DFT results

AlY2Sc (P4/mmm) / MS-B86bl / calculated band-gap energy 0.0 eV
D022 VAl3, +6.75% shear deformation between [100] and [001] / rVV10 / calculated band-gap energy 0.0 eV
AgAl4 (C2/m) / DFT-r2SCAN / calculated band-gap energy 0.0 eV
Li2GeMoN4 (I-4), +1% (001) biaxial strain / DD-RSH-CAM / calculated band-gap energy 3.4 eV
Hf2SnN (R3m) / DFT-HSE06 / calculated band-gap energy 0.0 eV
HgGaAlS3Se (P1), -2% (010) biaxial strain / HISS / calculated band-gap energy 3.0 eV
TaMo3Au2 (Amm2) / rSCAN / calculated band-gap energy 0.0 eV
AgTlSe (Pnma) / DFT-HSE06 / calculated band-gap energy 1.2 eV
Hf2TaW2N5 (P3m1), at the lattice parameters of Ti2TaW2N5 / HSEsol+SOC / calculated band-gap energy 0.0 eV
NbV3Ni2 (Fmm2) / DFT-PBEsol / calculated band-gap energy 0.0 eV
BaSnHgO2Cl2 (Cm) / DFT-HSE06 / calculated band-gap energy 3.4 eV
Ti2NSb (R3m) / HSE12 / calculated band-gap energy 0.0 eV
TiNb2CoIr2Al6 (Cmmm) / DFT-HSE06 / calculated band-gap energy 0.0 eV
BaCd2S3 (Immm), at the lattice parameters of BaSr2S3 / DFT-HSE06 / calculated band-gap energy 1.2 eV
Li7TaO6 (R3), -2.25% (11-20) biaxial strain / DD-RSH-CAM / calculated band-gap energy 8.1 eV
Sr2SeH2 (I4/mmm), +6.75% shear strain between [110] and [001] / TASK / calculated band-gap energy 3.7 eV